Within rev-vdW-DF2, CF₃C(O)O* → CF₂C(O)O* + F* on Rh(100) (remark: not checked against measurements) is found to have a reaction energy for separately adsorbed reactants and products of -0.22 eV.
Within optB88-vdW//rev-vdW-DF2, the reaction Ir(EtCp)(chd)* + O* → Ir(EtCp)* + cyclo[CH(O)CHCH2CH2CHCH]* on Ir(100) (chd: 1,3-cyclohexadiene) (remark: this method puts whole depositions too far uphill; an adsorbed state has a lower form, perhaps behind a barrier) is found to have a reaction energy for separately adsorbed reactants and products of -3.70 eV.
Al(acac)(CH₃)* → Al(CH₃)* + acac* on Mo(111) (acac: acetylacetonate) was studied in RPBE//rev-vdW-DF2 (remark: this method puts whole depositions too far uphill), where its reaction energy for separately adsorbed reactants and products equals 0.21 eV.